TASK run on C6H8As2O4S (P21/m) finished: harmonic mean of the directional hole effective masses = 0.866 m_e
MGGAC run on β-KrF2 (P42/mnm), at 8 GPa finished: harmonic mean of the directional hole effective masses = 1.520 m_e
LAK run on Ag3TlZrS4 (P-43m), +0.5% (001) biaxial strain finished: harmonic mean of the directional hole effective masses = 0.865 m_e
r2SCAN+D3(BJ) run on Si2HCl5 (P21/c), at 1 GPa finished: harmonic mean of the directional hole effective masses = 2.473 m_e
r2SCAN+rVV10 run on C5H12Cl2N2Pd (P212121) (remark: doubtful) finished: harmonic mean of the directional hole effective masses = 4.758 m_e
HSE06 run on Cd2SeO (P-4m2) (remark: doubtful) finished: harmonic mean of the directional hole effective masses = 0.852 m_e
HSE06+D3 run on C2P4O4Se3 (C2/c) (remark: doubtful) finished: harmonic mean of the directional hole effective masses = 1.361 m_e
r2SCAN+rVV10 run on W3Se3S2Te (Cm), +6.75% shear, axes [100] and [010] finished: harmonic mean of the directional hole effective masses = 0.844 m_e, median energy of optical transitions = 4.301 eV
rVV10 run on perfluoronaphthalene (C10F8), uniaxial strain ∥ [010]: +1.6% (remark: doubtful) finished: harmonic mean of the directional hole effective masses = 8.067 m_e
HSEsol run on C24H14N2O2Te2 (P21/c) (remark: doubtful) finished: harmonic mean of the directional hole effective masses = 4.279 m_e
MS2 run on SrGaSiH (P3m1) (remark: doubtful) finished: harmonic mean of the directional hole effective masses = 0.739 m_e
vdW-DF2 run on Mg3Cd2HgTe6 (Cm), uniaxial strain ∥ [100]: +3% finished: harmonic mean of the directional hole effective masses = 0.270 m_e
r2SCAN run on Cd7ZnSeTe7 (R3m) finished: harmonic mean of the directional hole effective masses = 0.246 m_e
rev-vdW-DF2 run on CsLuCl2Br2 (R3m), at a pressure of 1 GPa finished: harmonic mean of the directional hole effective masses = 1.488 m_e
LDA run on C7H6ClNO2 (P-1), at 6 GPa finished: harmonic mean of the directional hole effective masses = 1.991 m_e
rVV10 run on C2H9N11O8 (C2/c), at a pressure of 1.5 GPa (remark: doubtful: two programs disagree under rVV10) finished: harmonic mean of the directional hole effective masses = 4.339 m_e